Ge, Co substitutional, uncharged, spin magnetic moment 1 μ_B / PBEsol (remark: from a small supercell, whose images affect the defect strongly; the host's gap nearly or wholly closes in this functional; sensitive to a small gap between the defect's levels) / on-site force constant of Co along the softest direction: 12.6 eV/Å² / middle eigenvalue of the on-site force-constant matrix of Co: 12.6 eV/Å² / largest eigenvalue of the on-site force-constant matrix of Co: 13.9 eV/Å²